Calculated properties

When CsCl-type ruthenium monosilicide in Pm-3m, cubic is calculated with PBEsol+SOC, the density of states within about 0.4 eV of the Fermi level is 0.151 states/eV per atom.

We ran GGA-PBEsol on substitutional Bi on the Ca site in CaCsF2H in P4/mmm, tetragonal (sublattice concentration 1/6) and found that its substitution energy is 6.16 eV.

We ran WC on the (11-20) surface of BaSrPd2P2 in P-3m1 (8.3 Å film) (remark: doubtful: it includes the strain energy of another functional's geometry) and found that its surface energy is 1.09 J/m².

We ran r²SCAN on the (110) surface of InPd2RhSn2Y3 in Amm2, orthorhombic (3.6 Å thick film) and found that its surface energy is 1.25 J/m².

We ran r²SCAN on the (11-20) surface of C3SiTiW in P3m1, trigonal (6.3 Å thick film) and found that its density of states within about 0.2 eV of the Fermi level is 0.333 states/eV per atom.

When substitutional Ca on the Zn site in zinc monoxide (ZnO) (sublattice concentration 1/18) is calculated with r²SCAN, the median energy of the optical transitions is 8.251 eV.

When substitutional Bi on the Sn site in sodium cobalt tin oxide Na2CoSnO4 in P2/m, monoclinic (sublattice concentration 1/4) is calculated with GW (G0W0@HSE06), the computed gap between filled and empty levels is 1.827 eV.

We ran MACE-MPA-0+D3(BJ) (machine-learned potential) on Bi substituting for As in As2Te3 in P-1 (1 in 18) and found that its substitution energy is -0.31 eV.

We ran GGA-PBEsol on the (001) surface of BNZr2 in Cmcm, orthorhombic (4.8 Å thick film) and found that its density of states within about 0.2 eV of the Fermi level is 0.618 states/eV per atom.

When Hf3Mn2Ir intermetallic in P4/mmm, tetragonal is calculated with GGA-PBEsol, the elastic constant C13 is 127.9 GPa, the elastic constant C33 is 340.1 GPa, the elastic constant C44 is 60.17 GPa, the largest spin moment on one atom is 0.380 μB and the Poisson's ratio (Hill average) is 0.333.

When a neutral Rh monovacancy in lithium copper rhodium oxide Li2CuRhO4 in P2/m, monoclinic (32-atom supercell, referenced to the pure elements) is calculated with r²SCAN, the formation energy is 3.27 eV.

When the (100) surface of rubidium chloride RbCl2 in I4/mmm, tetragonal (4.5 Å thick film) is calculated with r²SCAN+SOC, the electron affinity is 3.46 eV.

We ran DFT-LDA on a two-dimensional crystal of MoS3SeW in Pmc21, orthorhombic (2L) (remark: doubtful) and found that its electron affinity is 4.67 eV.

We ran PBEsol+DMFT on substitutional Si on the N site (next to 2 C) in FeC6N6H8O2 in C2/m, monoclinic (sublattice concentration 1/12) and found that its largest lasting moment of a d shell in the paramagnet is 3.800 μB and its largest instantaneous moment of a d shell is 3.835 μB.

We ran PBEsol+SOC on substitutional Ag on the Mg site in magnesium orthogermanate (Mg2GeO4) in Fd-3m, cubic (sublattice concentration 1/16) and found that its net spin moment of the cell is 0.996 μB, its largest spin moment on one atom is 0.406 μB and its largest orbital moment on one atom, in size is 0.126 μB.

When Bi4Br2Ca4ClIO8 in P1, triclinic is calculated with r²SCAN, the formation energy is -2.15 eV per atom.

When the (110) surface of SrLa4Ag5 in P4/mmm (8.0 Å film) is calculated with AM05 (remark: doubtful: it includes the strain energy of another functional's geometry), the surface energy is 0.88 J/m².

When Gd2Nb2O7P in P1, triclinic (dopants close together) is calculated with HSE, the computed widest gap near the Fermi level is 1.877 eV, the computed gap between filled and empty levels is 1.877 eV, the net spin moment of the cell is 28 μB and the largest spin moment on one atom is 6.848 μB.

When a neutral S-on-Ag antisite defect in silver titanium hafnium sulfide Ag2Ti2HfS6 in P-31m, trigonal (33-atom supercell, referenced to the pure elements) is calculated with SCAN+rVV10 (remark: doubtful: it includes the strain energy of another functional's geometry), the formation energy is 0.84 eV.

When substitutional Fe on the In site (next to 2 P and 2 Sb) in In4P3Sb in Pmm2, orthorhombic (sublattice concentration 1/16) is calculated with r²SCAN+rVV10, the net spin moment of the cell is 3.016 μB and the largest spin moment on one atom is 2.951 μB.

When the (10-11) surface of RuRh4 intermetallic in R-3m, rhombohedral (6.9 Å thick film) is calculated with r²SCAN, the work function is 4.75 eV.

We ran HSE12 on Al2SeSi in I-42d, tetragonal and found that its volume is 23.2 Å³ per atom.

When the (100) surface of Ti2Ag3 intermetallic in P4/nmm, tetragonal (6.7 Å thick film) is calculated with r²SCAN, the density of states within about 0.2 eV of the Fermi level is 0.743 states/eV per atom, the spin polarisation near the Fermi level is 18.52 % and the largest spin moment on one atom is 1.572 μB.

We ran HSE on the (100) surface of mercury zinc telluride HgZn4Te5 in I-4m2, tetragonal (6.5 Å thick film) and found that its ionization energy is 5.52 eV.